We ran PBEsol on BeHg3Se2Te2 (Cmm2) (remark: without LO-TO splitting) and found that its ω_max(Γ) is 456 cm-1.
When LaInF6 (R-3) is calculated with r²SCAN (remark: without LO-TO splitting), the ω_max(Γ) is 590 cm-1.
When Li2SiSe3 (Imm2) (constrained to the Li2GeSe3 lattice) is calculated with SG4 (remark: without LO-TO splitting), the ω_max(Γ) is 472 cm-1.
When ordered BeCd0.5Zn0.5S2 (P3m1) is calculated with GAM (remark: without LO-TO splitting), the ω_max(Γ) is 584 cm-1.
When Cs2CdSnCl6 (Fm-3m) is calculated with PET-OMat-S (machine-learned potential) (remark: without LO-TO splitting), the ω_max(Γ) is 251 cm-1.
When CaNbSbO6 (Cm) is calculated with MACE-MPA-0+D3(BJ) (machine-learned potential) (remark: without LO-TO splitting), the ω_max(Γ) is 830 cm-1.
We ran PET-OMat-S (machine-learned potential) on Ca2NiPtN (P4/mmm) (remark: without LO-TO splitting) and found that its ω_max(Γ) is 869 cm-1.
When TaSe2 (R-3m) (ε = -2.25% along [11-20], all other strain components zero) is calculated with r2SCAN+D3(BJ) (remark: without LO-TO splitting), the ω_max(Γ) is 274 cm-1.
When TiCu2Ga (P4/mmm) is calculated with HSEsol (remark: doubtful: it relaxed to a cell whose proportions differ from the given one's by over 8%; without LO-TO splitting), the ω_max(Γ) is 300 cm-1.
We ran HSE06 on Hf3C2N (P-3m1) (remark: without LO-TO splitting) and found that its ω_max(Γ) is 674 cm-1.
When Mg4SSe3 (Pm-3m) (at 3 GPa) is calculated with r²SCAN (remark: without LO-TO splitting), the ω_max(Γ) is 262 cm-1.
We ran PBEsol on Nb6RhNi (Pm-3) (remark: without LO-TO splitting) and found that its ω_max(Γ) is 293 cm-1.